Computed values

crystal	case	functional	lowest unoccupied level of the slab (after the step, with any gaseous product gone, relative to vacuum) [eV]
α-cristobalite SiO2(101) surface with 4.9 single silanol groups/nm²	reaction O-Zr(NMe2)(OH)2* + H2O → O-Zr(OH)3* + HNMe2 (co-reactant's ligand exchange; following O-H* + Zr(NMe2)4 → O-Zr(NMe2)3* + HNMe2 and then O-Zr(NMe2)3* + H2O → O-Zr(NMe2)2(OH)* + HNMe2 and then O-Zr(NMe2)2(OH)* + H2O → O-Zr(NMe2)(OH)2* + HNMe2; the grafted Zr is bonded to one O and one OH of the surface), 1.63 nm² surface cell	HSE06-D3(BJ)//r2SCAN+rVV10	-1.15